Simulation summary

At the DFT (PBEsol) level, Ga diffusion along the Σ9 (221)[1-10] symmetric tilt grain boundary in fcc Al (remark: the same calculation in r2SCAN missed its lab check) shows a diffusion activation energy along [1-10], including any defect formation of 0.77 eV, a diffusion activation energy along [11-4], including any defect formation of 0.77 eV, an activation energy in the easiest direction minus the bulk value of -0.55 eV and a Q_gb − Q_v + E_seg (minimum over directions, E_seg < 0 for segregation) of -0.71 eV. According to RPBE, C diffusion along the coincidence interface of Rh(111) with β-Si3N4(0001) (surface cell ratio 25:3, misorientation 30°, ε1 = 2% and ε2 = 2% in Si3N4) (remark: the same calculation in r2SCAN missed its lab check; an idealized interface) has a diffusion activation energy along [-101], including any defect formation of 1.55 eV, a diffusion activation energy along [1-21], including any defect formation of 1.55 eV, an activation energy in the easiest direction minus the bulk value of 0.01 eV and a Q_gb − Q_v + E_seg (minimum over directions, E_seg < 0 for segregation) of -0.86 eV. At the DFT (PBEsol) level, W self-diffusion along the Σ7 (321)[-111] symmetric tilt grain boundary in bcc W (remark: the same calculation in r2SCAN missed its lab check) shows a diffusion activation energy along [-111], including any defect formation of 2.95 eV, a diffusion activation energy along [1-45], including any defect formation of 3.91 eV and an activation energy in the easiest direction minus the bulk value of -2.19 eV. According to r2SCAN meta-GGA, GB diffusion of Ge in fcc Cu, Σ9 (221)[1-10] symmetric tilt boundary (remark: this method missed its lab check) has a diffusion activation energy along [1-10], including any defect formation of 1.00 eV, a diffusion activation energy along [11-4], including any defect formation of 1.09 eV, an activation energy in the easiest direction minus the bulk value of -0.75 eV and a Q_gb − Q_v + E_seg (minimum over directions, E_seg < 0 for segregation) of -0.99 eV. According to DFT (PBEsol), Ru self-diffusion along the Σ7 (0001) twist grain boundary in hcp Ru (remark: the same calculation in r2SCAN missed its lab check) has a diffusion activation energy along [3-1-20], including any defect formation of 3.74 eV, a diffusion activation energy along [-15-40], including any defect formation of 3.74 eV and an activation energy in the easiest direction minus the bulk value of -1.82 eV. According to RPBE, Ni grain-boundary diffusion in fcc Ag along the Σ5 (310)[001] symmetric tilt boundary (remark: the same calculation in r2SCAN missed its lab check) has a diffusion activation energy along [001], including any defect formation of 0.60 eV, a diffusion activation energy along [1-30], including any defect formation of 0.90 eV, an activation energy in the easiest direction minus the bulk value of -0.86 eV and a Q_gb − Q_v + E_seg (minimum over directions, E_seg < 0 for segregation) of -1.11 eV. At the r2SCAN meta-GGA level, O grain-boundary diffusion in fcc Rh along the Σ5 (210)[001] symmetric tilt boundary (remark: this method missed its lab check) shows a diffusion activation energy along [001], including any defect formation of 0.86 eV, a diffusion activation energy along [1-20], including any defect formation of 1.06 eV, an activation energy in the easiest direction minus the bulk value of -0.67 eV and a Q_gb − Q_v + E_seg (minimum over directions, E_seg < 0 for segregation) of -2.16 eV. According to r2SCAN meta-GGA, B bulk diffusion in Mo (bcc) (remark: this method missed its lab check) has a total activation energy for diffusion of 1.28 eV. At the RPBE level, C diffusion along the Σ3 (111)[1-10] symmetric tilt grain boundary in bcc Nb (remark: the same calculation in r2SCAN missed its lab check; a lower structure of the clean boundary exists) shows a diffusion activation energy along [1-10], including any defect formation of 1.27 eV, a diffusion activation energy along [11-2], including any defect formation of 1.31 eV, an activation energy in the easiest direction minus the bulk value of -0.08 eV and a Q_gb − Q_v + E_seg (minimum over directions, E_seg < 0 for segregation) of -0.56 eV. According to RPBE, GB diffusion of Pd in fcc Au, Σ9 (221)[1-10] symmetric tilt boundary (remark: the same calculation in r2SCAN missed its lab check) has a diffusion activation energy along [1-10], including any defect formation of 0.97 eV and a diffusion activation energy along [11-4], including any defect formation of 0.97 eV. According to DFT (PBEsol), Al diffusion along the coincidence interface of Cu(111) with Ta-terminated WC-type TaN(0001) (surface cell ratio 4:3, misorientation 30°, ε1 = -0.6% and ε2 = -0.6% in TaN) (remark: the same calculation in r2SCAN missed its lab check; an idealized interface) has a diffusion activation energy along [-101], including any defect formation of 1.25 eV and a diffusion activation energy along [1-21], including any defect formation of 1.25 eV. According to RPBE, Al diffusion along the coincidence interface of Cu(111) with C-terminated 3C-SiC(-1-1-1) (surface cell ratio 13:9, misorientation 13.9°, ε1 = -1.4% and ε2 = -1.4% in SiC) (remark: the same calculation in r2SCAN missed its lab check; an idealized interface) has a diffusion activation energy along [-101], including any defect formation of 0.87 eV, a diffusion activation energy along [1-21], including any defect formation of 0.87 eV, an activation energy in the easiest direction minus the bulk value of -0.76 eV and a Q_gb − Q_v + E_seg (minimum over directions, E_seg < 0 for segregation) of -1.03 eV. According to RPBE, Al diffusion along the coincidence interface of Cu(111) with β-Si3N4(0001) (matched at 9:1 surface cells, rotated by 0°, Si3N4 strained by -0.3% and -0.3%) (remark: the same calculation in r2SCAN missed its lab check; an idealized interface) has a diffusion activation energy along [-101], including any defect formation of 1.72 eV, a diffusion activation energy along [1-21], including any defect formation of 1.72 eV, an activation energy in the easiest direction minus the bulk value of 0.09 eV and a Q_gb − Q_v + E_seg (minimum over directions, E_seg < 0 for segregation) of -0.26 eV. According to RPBE+D4, Cu self-diffusion along the coherent interface of Cu(111) with two sheets of h-BN (surface cell ratio 1:1, misorientation 0°, ε1 = 0.7% and ε2 = 0.7% in BN) (remark: the same calculation in r2SCAN missed its lab check; an idealized interface) has a diffusion activation energy along [-101], including any defect formation of 1.65 eV, a diffusion activation energy along [1-21], including any defect formation of 1.65 eV and an activation energy in the easiest direction minus the bulk value of -0.87 eV. According to r2SCAN meta-GGA, Ir self-diffusion along the coincidence interface of Ir(111) with Si-terminated 3C-SiC(111) (surface cell ratio 4:3, misorientation 30°, ε1 = 1.9% and ε2 = 1.9% in SiC) (remark: this method missed its lab check; an idealized interface) has a diffusion activation energy along [-101], including any defect formation of 3.79 eV, a diffusion activation energy along [1-21], including any defect formation of 3.79 eV and an activation energy in the easiest direction minus the bulk value of -0.54 eV. According to DFT (PBEsol), O diffusion along the coincidence interface of Mo(110) with Ta-terminated WC-type TaN(0001) (surface cell ratio 15:14, misorientation 0.4°, ε1 = 1.4% and ε2 = -0.7% in TaN) (remark: the same calculation in r2SCAN missed its lab check; an idealized interface) has a diffusion activation energy along [-111], including any defect formation of 1.99 eV and a diffusion activation energy along [1-12], including any defect formation of 1.74 eV.